1. silanol-terminated SiO₂(101) in the α-cristobalite structure, αOH = 4.9 OH/nm² (single silanols only), reaction O-SiH2(NEt2)* + H2O → O-SiH2(OH)* + HNEt2 (co-reactant's ligand exchange; following O-H* + SiH2(NEt2)2 → O-SiH2(NEt2)* + HNEt2; the grafted Si is bonded to one O of the surface), surface supercell of 1.63 nm²: r2SCAN+rVV10 (remark: the saddle covers only part of the step) change in activation energy on including ZPE, with the adsorbed state as the initial state -0.01 eV, ZPE correction to the transition state energy, referenced to the separated reactants 0.12 eV
2. H-terminated Si(100)-(2×1), one H per dimer atom, etch step (*Si)2(*SiH)SiF + HCl(g) → (*Si)2SiClF + *SiH2 (HCl breaking the Si-Si dimer bond), cell area 1.18 nm²: r2SCAN+rVV10 ZPE(TS) − ZPE(adsorbed state) -0.07 eV, ZPE correction to the transition-state energy (vs. separated reactants) -0.02 eV, ZPE correction to E_ads before reaction 0.04 eV, change in zero-point energy from the separated reactants to the product 0.07 eV